Relaxed structures from a DFT study of an O vacancy near the interface of HfO2/SiO2 on Si(001)

They can include metastable forms and reference structures, such as a clean host or a free molecule. Learned potentials proposed many of the starting structures, and made any amorphous part.

A periodic cell (H4Hf33O129Si122), relaxed in r2SCAN:
288
Lattice="10.8885 0 0 0 10.8885 0 1.0762 -0.3654 37.9438" pbc="T T T"
O 2.856 2.743 0.045
Si 4.043 3.864 0.106
O 8.333 8.127 0.167
Si 9.471 9.289 0.233
Si 1.601 1.751 0.357
Si 2.015 7.071 0.354
Si 4.117 9.405 0.376
Si 7.501 1.821 0.519
Si 7.22 6.985 0.485
Si 9.189 3.596 0.555
Si 0.254 8.172 1.513
Si 2.839 0.076 1.565
Si 5.668 2.824 1.571
Si 3.068 5.46 1.633
Si 8.487 0.045 1.665
Si 5.645 8.215 1.709
Si 0.116 2.783 1.801
Si 8.331 5.398 1.771
Si 4.284 1.411 2.917
Si 1.588 4.176 3.007
Si 9.803 6.814 2.967
Si 1.545 9.556 2.96
Si 7.047 9.595 3.008
Si 9.794 1.316 3.144
Si 6.926 4.12 3.109
Si 4.353 6.807 3.075
Si 5.64 0.055 4.336
Si 2.941 2.758 4.33
Si 2.925 8.199 4.339
Si 8.416 8.186 4.334
Si 8.354 2.722 4.393
Si 0.241 5.504 4.394
Si 0.265 -0.03 4.453
Si 5.657 5.485 4.495
Si 1.618 1.392 5.748
Si 6.993 1.38 5.746
Si 9.747 4.108 5.728
Si 1.584 6.861 5.747
Si 4.298 9.56 5.716
Si 4.263 4.097 5.764
Si 7.069 6.853 5.769
Si 9.748 9.517 5.761
Si 2.962 0.032 7.12
Si 8.372 0.013 7.082
Si 0.223 2.745 7.095
Si 5.648 2.746 7.105
Si 2.923 5.487 7.103
Si 8.407 5.465 7.125
Si 0.218 8.174 7.13
Si 5.672 8.209 7.102
Si 9.728 1.377 8.447
Si 4.325 1.392 8.492
Si 1.571 4.13 8.461
Si 7.012 4.098 8.467
Si 4.307 6.826 8.463
Si 9.756 6.822 8.507
Si 1.582 9.543 8.469
Si 7.038 9.561 8.476
Si 5.703 0.037 9.844
Si 11.067 -0.007 9.803
Si 8.358 2.721 9.827
Si 2.964 2.796 9.809
Si 5.661 5.461 9.835
Si 2.961 8.194 9.832
Si 11.108 5.456 9.86
Si 8.377 8.189 9.853
Si 1.572 1.393 11.053
Si 4.327 4.118 11.249
Si 9.694 4.097 11.177
Si 1.595 6.833 11.198
Si 7 6.827 11.205
Si 4.364 9.548 11.18
Si 9.717 9.549 11.246
Si 7.037 1.371 11.265
Si 2.975 0.098 12.387
Si 11.07 2.668 12.418
Si 5.686 2.741 12.64
Si 2.974 5.526 12.589
Si 8.349 5.472 12.563
Si 5.69 8.192 12.618
Si 11.119 8.184 12.563
Si 8.339 -0.028 12.679
Si 1.539 4.051 13.701
Si 1.677 9.618 13.735
Si 4.287 1.325 13.919
Si 9.794 1.335 13.916
Si 9.744 6.826 13.925
Si 7.022 4.129 14.02
Si 4.263 6.927 14.039
Si 7.012 9.493 14.145
Si 2.631 2.528 15.061
Si 10.946 5.19 15.067
Si 0.566 0.193 15.156
Si 8.736 2.975 15.185
Si 3.286 8.784 15.214
Si 5.103 10.412 15.23
Si 5.858 5.772 15.308
Si 8.251 7.856 15.458
O 1.576 1.399 15.603
O 9.852 4.092 15.674
O 7.067 6.775 15.758
H 0.848 5.814 16.152
O 3.055 3.342 16.404
O 8.185 2.196 16.515
H 5.377 -0.041 16.63
O 11.205 10.258 16.559
O 5.126 5.415 16.721
O 2.496 8.664 16.682
O 8.915 8.105 16.951
Si 1.29 9.373 17.532
O 6.471 3.545 17.893
Si 7.862 2.722 18.012
Si 2.591 3.394 17.955
O 10.037 5.926 17.992
O 1.067 3.988 18.08
Si 5.317 4.653 18.125
Si 9.792 7.517 18.196
O 11.23 8.259 18.223
O 9.222 3.486 18.503
O 2.68 1.91 18.57
O 3.826 4.224 18.634
Si 10.501 4.507 18.649
O 1.969 10.273 18.694
O 7.462 1.508 18.977
O 5.954 5.571 19.3
Si 2.072 0.773 19.527
O 9.015 7.754 19.632
O 0.568 1.289 19.894
O 6.668 10.083 19.997
O 10.723 4.753 20.223
Si 7.537 0.557 20.268
O 9.132 0.264 20.457
Si 6.388 5.191 20.817
O 2.936 0.596 20.878
Si 10.398 1.041 21.064
O 7.832 4.536 21.096
Si 9.203 7.999 21.23
Hf 6 8.81 21.326
O 5.284 4.161 21.449
O 6.382 6.666 21.518
O 10.37 8.961 21.602
O 7.078 1.223 21.659
O 3.255 5.765 21.679
Hf 9.724 4.474 21.836
O 10.037 2.426 21.909
O 4.15 8.238 21.9
O 9.326 6.588 22.084
O 7.86 8.576 22.058
O 2.852 3.148 22.181
Si 3.889 4.371 22.207
O 1.552 7.702 22.169
O 11.059 0.291 22.343
Si 3.017 7.191 22.388
O 5.395 10.286 22.59
Hf 3.151 1.042 22.794
Hf 0.697 9.242 23.138
O 11.295 4.815 23.161
Hf 7.584 6.641 23.339
O 2.59 9.965 23.301
Hf 6.581 0.859 23.549
O 4.902 1.961 23.602
O 1.598 1.817 23.752
O 6.472 5.013 23.834
O 3.841 4.606 23.865
Hf 10.44 1.549 23.964
O 8.412 1.993 24.018
O 8.862 4.872 23.96
O 3.349 7.212 24.064
O 5.883 7.621 24.052
Hf 4.443 9.202 24.144
Hf 1.849 3.83 24.195
Hf 10.432 6.039 24.744
O 11.466 7.835 24.677
O 10.633 10.61 24.739
O 8.729 7.457 24.797
O 6.227 10.154 24.904
Hf 7.508 3.614 25.028
Hf 5.042 5.927 24.998
O 3.724 0.335 25.081
O 11.002 3.07 25.276
O 1.379 5.483 25.484
O 6.586 1.676 25.561
Hf 4.545 2.196 25.747
O 2.721 3.014 25.922
O 5.591 4.014 25.943
Hf 2.163 7.315 26.027
O 3.721 8.771 26.047
O 6.697 6.274 26.339
O 3.764 6.014 26.528
O 8.605 9.769 26.539
O 9.78 5.991 26.614
Hf 6.821 -0.236 26.772
Hf 8.296 7.587 26.792
Hf 10.526 10.421 26.793
O 1.459 0.771 26.858
O 7.991 3.755 26.929
O 1.285 9.115 26.885
Hf 3.026 10.472 26.926
O 9.923 1.45 27.056
Hf 0.942 2.71 27.18
O 4.7 0.884 27.374
O 6.489 8.821 27.565
Hf 6.502 4.912 27.902
O 9.972 7.933 28.033
O 1.959 6.901 28.091
O 7.265 1.136 28.212
O 10.388 3.911 28.212
O 2.238 3.787 28.349
Hf 8.873 2.494 28.395
O 4.907 3.659 28.466
Hf 3.38 5.461 28.517
O 8.015 6.166 28.56
Hf 9.947 5.847 28.757
O 5.223 6.387 28.867
O 2.781 9.724 28.891
O 10.62 10.326 28.87
Hf 0.834 8.503 28.983
O 0.926 1.867 29.349
Hf 5.607 1.883 29.253
O 7.28 3.452 29.438
Hf 5.768 8.328 29.394
O 5.428 10.49 29.688
O 3.731 1.504 29.907
O 11.075 6.914 30.115
Hf 2.364 2.95 30.229
O 9.275 1.873 30.288
O 2.949 5.064 30.415
O 7.392 8.209 30.36
Hf 3.626 10.368 30.543
Hf 10.894 0.48 30.576
O 9.511 4.667 30.734
O 4.418 8.47 30.906
O 0.895 9.344 30.884
O 5.83 2.5 31.325
Hf 7.913 3.218 31.422
O 1.917 0.847 31.589
O 1.037 3.679 31.651
Si 10.557 4.5 31.944
Si 7.716 8.391 31.931
Hf 11.16 7.85 32.135
O 3.495 3.353 32.184
O 7.047 4.868 32.163
O 2.389 7.176 32.242
O 9.168 7.811 32.198
O 9.889 0.069 32.269
O 7.468 9.931 32.328
Hf 2.491 5.15 32.482
O 11.219 5.797 32.627
O 7.813 1.679 32.652
Si 4.832 2.564 32.663
O 6.499 7.574 32.736
O 3.132 9.787 32.689
O 4.223 1.029 32.828
Si 8.426 0.219 32.927
Si 2.696 0.432 32.981
O 9.73 3.587 33.041
O 4.725 5.918 33.01
Hf 4.029 7.932 32.955
Si 6.37 5.947 33.12
O 11.187 8.711 33.919
O 1.862 0.741 34.292
O 2.406 5.205 34.437
O 7.163 5.853 34.538
O 8.316 0.046 34.552
Si 9.962 3.448 34.701
O 3.377 7.631 34.812
O 11.481 2.882 35.024
Si 5.074 2.773 35.129
O 3.434 2.527 35.23
O 8.773 2.524 35.238
O 9.237 7.481 35.239
O 6.202 1.577 35.322
O 9.628 4.926 35.25
Si 1.913 1.942 35.393
Si 2.412 6.466 35.445
Si 10.736 8.15 35.354
Si 7.802 1.246 35.506
Si 8.48 6.069 35.477
O 11.793 6.988 35.741
O 5.412 3.763 36.42
O 10.795 9.249 36.579
O 1.841 1.272 36.866
O 2.854 5.902 36.901
O 8.067 0.821 37.031
O 7.873 5.985 36.98
H 5.844 9.603 37.107
H 10.752 3.669 37.175
O 4.106 7.906 37.846

A periodic cell (H4Hf33O129Si122, charge +1, net moment 1 μB), relaxed in r2SCAN:
288
Lattice="10.8885 0 0 0 10.8885 0 1.0762 -0.3654 37.9438" pbc="T T T"
O 2.931 2.811 0.239
O 8.33 8.143 0.241
Si 9.462 9.307 0.257
Si 1.66 1.818 0.391
Si 4.092 3.938 0.389
Si 2.004 7.058 0.381
Si 4.109 9.405 0.393
Si 7.455 1.866 0.49
Si 7.219 6.988 0.498
Si 9.181 3.615 0.558
Si 2.852 0.093 1.598
Si 0.25 8.185 1.553
Si 8.448 0.081 1.659
Si 5.709 2.829 1.733
Si 5.637 8.222 1.737
Si 0.1 2.798 1.818
Si 8.332 5.405 1.808
Si 3.024 5.516 1.79
Si 4.28 1.407 2.986
Si 9.795 6.83 2.997
Si 1.542 9.58 2.984
Si 7.035 9.616 3.02
Si 1.544 4.184 3.073
Si 9.767 1.337 3.152
Si 6.96 4.154 3.2
Si 4.349 6.864 3.152
Si 5.638 0.057 4.394
Si 2.925 2.769 4.385
Si 2.915 8.248 4.405
Si 8.404 8.208 4.364
Si 0.245 -0.009 4.471
Si 8.371 2.742 4.463
Si 0.212 5.522 4.457
Si 5.65 5.514 4.555
Si 1.595 1.404 5.783
Si 6.991 1.394 5.785
Si 4.253 4.115 5.802
Si 9.742 4.127 5.795
Si 1.575 6.881 5.783
Si 7.063 6.883 5.811
Si 9.74 9.535 5.785
Si 4.292 9.586 5.777
Si 8.369 0.027 7.124
Si 5.64 2.762 7.145
Si 2.915 5.505 7.145
Si 2.946 0.056 7.169
Si 0.221 2.76 7.152
Si 8.392 5.487 7.177
Si 0.206 8.195 7.167
Si 5.665 8.228 7.156
Si 4.314 1.414 8.527
Si 9.719 1.391 8.485
Si 1.569 4.148 8.502
Si 6.999 4.116 8.504
Si 4.298 6.84 8.502
Si 9.747 6.843 8.542
Si 1.571 9.559 8.504
Si 7.033 9.58 8.514
Si 11.057 0.007 9.845
Si 5.693 0.057 9.88
Si 8.346 2.737 9.866
Si 2.959 2.816 9.853
Si 5.649 5.475 9.88
Si 11.099 5.475 9.896
Si 2.95 8.209 9.87
Si 8.369 8.207 9.894
Si 1.566 1.407 11.082
Si 9.685 4.114 11.202
Si 1.585 6.849 11.229
Si 6.992 6.844 11.237
Si 4.357 9.562 11.205
Si 7.025 1.387 11.298
Si 4.319 4.132 11.289
Si 9.706 9.564 11.281
Si 2.97 0.111 12.418
Si 11.061 2.681 12.446
Si 2.962 5.54 12.621
Si 8.342 5.485 12.596
Si 5.681 8.209 12.649
Si 11.108 8.197 12.598
Si 8.326 -0.014 12.713
Si 5.677 2.754 12.678
Si 1.526 4.066 13.723
Si 1.672 9.628 13.755
Si 4.281 1.333 13.949
Si 9.788 1.346 13.934
Si 7.016 4.141 14.044
Si 9.734 6.837 13.952
Si 4.252 6.943 14.056
Si 7 9.508 14.175
Si 2.618 2.538 15.081
Si 10.94 5.203 15.099
Si 0.556 0.201 15.18
Si 8.73 2.982 15.208
Si 3.276 8.791 15.239
Si 5.845 5.784 15.327
Si 5.092 10.425 15.268
Si 8.238 7.867 15.483
O 1.562 1.41 15.621
O 9.846 4.099 15.691
O 7.053 6.787 15.773
H 0.847 5.83 16.176
O 3.051 3.362 16.408
O 8.176 2.189 16.521
O 11.19 10.251 16.566
H 5.369 -0.03 16.667
O 5.097 5.425 16.725
O 2.475 8.649 16.691
O 8.904 8.118 16.966
Si 1.273 9.364 17.545
O 6.458 3.553 17.869
Si 7.844 2.724 18.017
Si 2.579 3.401 17.96
O 10.017 5.923 17.983
O 1.053 3.989 18.068
Si 5.303 4.656 18.125
Si 9.776 7.512 18.208
O 11.215 8.252 18.236
O 2.675 1.909 18.548
O 9.208 3.484 18.5
O 3.815 4.227 18.642
Si 10.487 4.506 18.645
O 1.962 10.272 18.687
O 7.428 1.515 18.978
O 5.953 5.578 19.285
Si 2.066 0.776 19.511
O 8.992 7.744 19.634
O 0.567 1.299 19.878
O 6.669 10.069 19.978
O 10.721 4.756 20.212
Si 7.533 0.543 20.253
O 9.133 0.262 20.416
Si 6.389 5.186 20.799
O 2.941 0.589 20.85
Si 10.392 1.037 21.042
O 7.83 4.523 21.066
Si 9.186 7.99 21.232
Hf 5.997 8.796 21.309
O 5.283 4.15 21.416
O 6.384 6.656 21.504
O 3.249 5.755 21.65
O 10.354 8.954 21.592
O 7.085 1.2 21.651
Hf 9.714 4.463 21.821
O 10.026 2.415 21.894
O 4.148 8.225 21.873
O 2.848 3.14 22.145
O 9.312 6.574 22.072
O 1.55 7.702 22.132
O 7.848 8.569 22.061
Si 3.888 4.362 22.172
O 11.057 0.281 22.314
Si 3.01 7.182 22.358
O 5.375 10.276 22.57
Hf 3.154 1.024 22.761
O 11.296 4.818 23.126
Hf 0.692 9.23 23.118
Hf 7.578 6.619 23.33
O 2.589 9.958 23.29
Hf 6.572 0.829 23.53
O 4.895 1.947 23.569
O 1.604 1.804 23.723
O 3.844 4.593 23.831
O 6.471 4.985 23.808
Hf 10.443 1.529 23.942
O 8.863 4.837 23.937
O 8.408 1.945 24.013
O 3.339 7.205 24.035
O 5.874 7.592 24.033
Hf 1.849 3.825 24.14
Hf 4.435 9.181 24.126
O 11.459 7.812 24.645
Hf 10.43 6.01 24.727
O 10.656 10.595 24.713
O 8.738 7.417 24.779
O 6.259 10.095 24.863
Hf 7.505 3.578 24.998
Hf 5.043 5.904 24.974
O 3.766 0.298 25.079
O 11.005 3.076 25.233
O 6.558 1.629 25.547
O 1.386 5.468 25.452
Hf 4.528 2.185 25.7
O 2.714 3.011 25.872
O 5.59 3.985 25.926
Hf 2.154 7.308 25.987
O 3.732 8.75 26.038
O 6.709 6.242 26.305
O 3.754 6.009 26.487
O 8.663 9.724 26.463
O 9.804 5.962 26.612
Hf 6.905 10.556 26.701
O 1.479 0.773 26.811
Hf 8.315 7.54 26.777
O 1.286 9.107 26.849
Hf 10.564 10.422 26.778
O 8.019 3.729 26.877
Hf 3.022 10.446 26.919
O 9.962 1.455 27.003
Hf 0.959 2.712 27.112
O 4.597 0.949 27.411
O 6.578 8.781 27.584
Hf 6.519 4.883 27.875
O 9.963 7.909 28.031
O 7.319 1.064 28.132
O 1.952 6.922 28.061
O 10.419 3.887 28.229
O 2.251 3.82 28.275
Hf 8.92 2.474 28.369
O 4.92 3.631 28.464
Hf 3.382 5.514 28.476
O 8.015 6.153 28.544
Hf 9.945 5.834 28.765
O 5.241 6.355 28.816
O 2.694 9.759 28.883
O 10.633 10.322 28.856
Hf 5.682 1.829 29.049
Hf 11.693 8.489 28.987
O 1.029 1.831 29.35
O 7.332 3.443 29.349
Hf 5.799 8.271 29.424
O 5.329 10.416 29.626
O 11.039 6.907 30.122
O 3.87 1.617 30.238
O 9.332 1.816 30.235
Hf 2.325 3.083 30.163
O 2.867 5.152 30.353
O 7.288 8.064 30.544
Hf 10.954 0.463 30.604
Hf 3.583 10.177 30.573
O 9.514 4.652 30.782
O 4.337 8.355 30.837
O 0.886 9.315 30.895
O 6.057 2.191 31.08
Hf 7.96 3.192 31.405
O 1.991 0.721 31.641
O 1.09 3.699 31.635
Si 4.585 2.156 31.704
O 3.689 3.427 31.999
Si 10.609 4.516 31.967
Si 7.608 8.472 32.102
O 7.674 10.096 32.125
Hf 11.103 7.85 32.183
O 2.46 7.203 32.323
O 9.103 7.874 32.328
O 10.065 0.199 32.384
O 6.833 4.417 32.436
Hf 2.602 5.256 32.496
O 11.251 5.828 32.624
O 7.977 1.769 32.701
O 4.319 1.033 32.807
O 3.263 9.74 32.788
Si 8.545 0.291 32.937
Si 2.8 0.376 33.03
O 6.286 8.11 32.984
O 9.854 3.609 33.092
O 4.709 5.833 33.073
Hf 4.266 7.904 33.088
Si 6.018 5 33.707
O 11.207 8.732 33.956
O 2.109 0.889 34.351
O 2.382 5.235 34.453
O 7.182 5.832 34.544
O 8.235 0.114 34.55
Si 10.131 3.497 34.73
O 3.503 7.588 34.914
O 11.684 3.026 35.041
O 6.347 2.053 35.182
O 3.667 2.807 35.223
O 9.059 2.465 35.308
Si 5.264 3.306 35.301
O 9.675 4.945 35.287
O 9.265 7.481 35.282
Si 7.838 1.408 35.449
Si 2.164 2.152 35.383
Si 10.756 8.164 35.384
Si 8.497 6.066 35.475
Si 2.449 6.478 35.475
O 11.852 7.051 35.805
O 10.781 9.27 36.615
O 2.041 1.454 36.848
O 5.532 3.966 36.791
O 2.855 5.871 36.946
O 7.904 0.972 37.014
O 7.905 5.994 36.996
H 5.825 9.594 37.117
H 10.777 3.723 37.205
O 4.092 7.902 37.907

A periodic cell (H4Hf33O129Si122, charge +2), relaxed in HSE06:
288
Lattice="10.8885 0 0 0 10.8885 0 1.0762 -0.3654 37.9438" pbc="T T T"
O 8.369 8.112 0.198
Si 9.495 9.28 0.257
Si 1.729 1.699 0.41
Si 2.015 7.046 0.401
Si 4.155 9.354 0.423
Si 4.193 3.963 0.549
Si 7.251 6.98 0.512
Si 7.528 1.838 0.594
Si 9.235 3.592 0.623
Si 2.916 0.039 1.64
Si 0.275 8.175 1.556
Si 8.515 0.035 1.691
Si 0.221 2.807 1.816
Si 5.777 2.798 1.82
Si 8.364 5.401 1.82
Si 2.985 5.49 1.835
Si 5.686 8.195 1.76
Si 4.302 1.394 3.039
Si 9.823 6.825 3.016
Si 1.567 9.552 3.013
Si 9.86 1.316 3.142
Si 7.075 9.597 3.052
Si 1.569 4.164 3.163
Si 7.018 4.164 3.249
Si 4.393 6.827 3.165
Si 5.68 0.036 4.41
Si 8.442 2.723 4.446
Si 2.961 2.752 4.432
Si 2.955 8.218 4.402
Si 8.438 8.194 4.38
Si 0.293 -0.024 4.492
Si 0.226 5.527 4.484
Si 5.685 5.502 4.584
Si 1.631 1.384 5.816
Si 7.043 1.388 5.779
Si 4.294 4.103 5.831
Si 9.774 4.112 5.813
Si 1.611 6.873 5.798
Si 7.099 6.876 5.833
Si 9.774 9.524 5.797
Si 4.324 9.564 5.785
Si 8.404 0.018 7.118
Si 5.689 2.747 7.141
Si 2.947 5.497 7.149
Si 2.985 0.035 7.175
Si 0.254 2.75 7.157
Si 8.422 5.472 7.181
Si 0.242 8.187 7.167
Si 5.697 8.219 7.159
Si 4.355 1.401 8.523
Si 9.748 1.383 8.486
Si 1.601 4.14 8.502
Si 7.03 4.105 8.508
Si 4.328 6.833 8.503
Si 9.781 6.833 8.539
Si 1.602 9.548 8.508
Si 7.066 9.576 8.51
Si 11.087 -0.002 9.832
Si 2.995 2.807 9.833
Si 5.728 0.047 9.868
Si 8.376 2.728 9.855
Si 5.677 5.466 9.866
Si 11.131 5.466 9.883
Si 2.981 8.201 9.862
Si 8.402 8.2 9.874
Si 1.596 1.402 11.062
Si 9.713 4.11 11.186
Si 1.613 6.842 11.217
Si 7.02 6.842 11.213
Si 4.387 9.557 11.192
Si 7.054 1.38 11.286
Si 4.346 4.125 11.272
Si 9.734 9.557 11.265
Si 3.001 0.11 12.388
Si 11.086 2.675 12.411
Si 2.991 5.534 12.596
Si 8.371 5.489 12.559
Si 5.709 8.201 12.621
Si 11.134 8.191 12.572
Si 8.353 -0.022 12.688
Si 5.702 2.747 12.651
Si 1.547 4.061 13.687
Si 1.7 9.627 13.72
Si 4.305 1.33 13.924
Si 9.811 1.346 13.905
Si 9.753 6.839 13.927
Si 7.043 4.148 13.999
Si 4.281 6.936 14.031
Si 7.022 9.5 14.145
Si 2.635 2.533 15.037
Si 0.582 0.201 15.13
Si 10.956 5.197 15.053
Si 8.748 2.993 15.155
Si 3.303 8.787 15.194
Si 5.114 10.414 15.225
Si 5.879 5.78 15.287
Si 8.252 7.867 15.451
O 1.586 1.405 15.585
O 9.863 4.1 15.655
O 7.075 6.785 15.752
H 0.854 5.816 16.141
O 3.046 3.368 16.37
O 8.169 2.22 16.475
O 11.211 10.25 16.519
H 5.39 -0.05 16.628
O 5.144 5.392 16.689
O 2.502 8.65 16.653
O 8.909 8.125 16.945
Si 1.292 9.362 17.484
Si 2.576 3.417 17.91
O 6.453 3.52 17.916
Si 7.858 2.722 17.974
O 10.026 5.941 17.973
O 1.057 4.009 18.052
Si 5.306 4.641 18.093
Si 9.794 7.53 18.172
O 11.233 8.262 18.198
O 2.651 1.928 18.512
O 9.206 3.5 18.471
O 3.813 4.23 18.604
Si 10.487 4.515 18.603
O 1.968 10.272 18.641
O 7.502 1.483 18.925
O 5.933 5.571 19.269
Si 2.045 0.78 19.441
O 9.035 7.764 19.623
O 11.431 1.278 19.836
O 6.665 10.074 19.95
Si 7.535 0.543 20.214
O 10.696 4.742 20.185
O 9.119 0.237 20.46
O 2.916 0.612 20.792
Si 6.348 5.18 20.778
Si 10.393 1.028 21.016
O 7.788 4.542 21.097
Si 9.177 7.984 21.218
Hf 5.978 8.787 21.246
O 5.247 4.151 21.413
O 6.321 6.644 21.499
O 7.051 1.222 21.595
O 3.227 5.775 21.664
O 10.303 8.957 21.673
Hf 9.69 4.464 21.777
O 10.02 2.404 21.876
O 4.145 8.241 21.926
O 7.808 8.53 22.017
O 2.799 3.175 22.134
O 9.298 6.567 22.064
O 1.549 7.736 22.139
Si 3.859 4.375 22.165
O 11.095 0.297 22.29
Si 2.998 7.197 22.371
O 5.404 10.25 22.536
Hf 3.087 1.051 22.681
O 11.248 4.821 23.118
Hf 0.694 9.253 23.124
Hf 7.539 6.602 23.291
O 2.6 9.999 23.291
Hf 6.537 0.85 23.459
O 4.827 1.917 23.524
O 1.58 1.832 23.717
O 3.824 4.583 23.83
O 6.439 4.98 23.842
Hf 10.421 1.552 23.893
O 8.827 4.843 23.936
O 8.378 1.958 24
O 3.317 7.2 24.048
Hf 1.816 3.847 24.121
O 5.855 7.573 24.059
Hf 4.443 9.185 24.101
Hf 10.398 6.031 24.688
O 11.436 7.835 24.651
O 10.635 10.632 24.709
O 8.694 7.407 24.761
O 6.268 10.119 24.82
Hf 7.484 3.588 25.001
Hf 5.013 5.904 24.988
O 3.782 0.293 25.132
O 10.966 3.074 25.218
O 1.343 5.483 25.43
O 6.51 1.653 25.504
Hf 4.481 2.207 25.65
O 2.665 3.032 25.861
O 5.562 3.994 25.964
Hf 2.132 7.314 25.981
O 3.692 8.758 26.018
O 6.665 6.277 26.348
O 3.721 6.006 26.509
O 8.66 9.711 26.468
O 9.764 5.982 26.589
Hf 6.93 10.612 26.631
Hf 8.303 7.535 26.75
O 1.451 0.785 26.843
Hf 10.557 10.441 26.757
O 7.968 3.747 26.9
O 1.268 9.127 26.858
Hf 3.015 10.466 26.901
O 9.922 1.458 27.019
Hf 0.919 2.727 27.075
O 4.5 1.075 27.435
O 6.483 8.89 27.547
Hf 6.49 4.925 27.895
O 9.957 7.9 28.022
O 7.24 1.107 28.119
O 1.914 6.909 28.052
O 10.383 3.894 28.208
Hf 8.871 2.499 28.349
O 2.201 3.811 28.289
O 4.874 3.733 28.544
Hf 3.365 5.507 28.488
O 8.012 6.155 28.556
Hf 9.946 5.853 28.735
O 5.187 6.453 28.848
O 2.728 9.704 28.867
O 10.598 10.315 28.869
Hf 11.688 8.493 28.958
Hf 5.608 1.866 29.051
O 0.943 1.828 29.403
O 7.29 3.445 29.364
Hf 5.733 8.392 29.363
O 5.241 10.517 29.641
O 11.043 6.925 30.114
O 9.253 1.843 30.245
Hf 2.241 3.086 30.165
O 3.79 1.643 30.285
O 2.783 5.149 30.37
O 7.338 8.308 30.363
Hf 10.849 0.457 30.598
Hf 3.483 10.238 30.574
O 9.537 4.616 30.787
O 4.377 8.476 30.926
O 0.948 9.33 30.878
O 5.956 2.318 31.117
Hf 7.923 3.205 31.373
O 1.89 0.737 31.676
Si 4.501 2.186 31.744
O 1.063 3.664 31.716
Si 7.698 8.421 31.932
O 3.613 3.449 32.048
Si 10.576 4.489 32.007
Hf 11.155 7.842 32.137
O 7.002 4.806 32.155
O 9.162 7.858 32.158
O 9.826 0.081 32.31
O 2.425 7.19 32.305
O 7.428 9.938 32.404
Hf 2.55 5.185 32.506
O 11.248 5.809 32.622
O 7.82 1.733 32.656
O 6.503 7.542 32.713
O 3.181 9.77 32.82
O 4.207 1.07 32.852
Si 8.361 0.261 32.979
O 4.734 5.907 33.038
Hf 4.075 7.921 33.035
Si 2.696 0.398 33.053
O 9.781 3.592 33.124
Si 6.386 5.914 33.117
O 11.187 8.699 33.926
O 1.954 0.82 34.378
O 2.392 5.205 34.455
O 7.204 5.848 34.521
O 8.104 0.163 34.605
Si 9.95 3.467 34.778
O 3.427 7.591 34.871
O 11.463 2.876 35.141
O 8.719 2.581 35.292
O 9.646 4.947 35.316
O 9.256 7.488 35.251
O 3.449 2.687 35.368
Si 10.755 8.151 35.373
O 6.055 1.782 35.537
Si 1.928 2.005 35.481
Si 8.489 6.087 35.503
Si 2.426 6.448 35.487
Si 7.69 1.366 35.598
O 11.823 7.005 35.767
Si 4.839 2.63 36.201
O 10.813 9.246 36.6
O 1.962 1.278 36.928
O 5.495 3.96 36.871
O 2.856 5.876 36.947
O 7.873 6.022 36.998
O 7.973 0.931 37.112
H 5.847 9.557 37.136
H 10.723 3.686 37.227
O 4.256 2.207 37.796
O 4.135 7.859 37.919
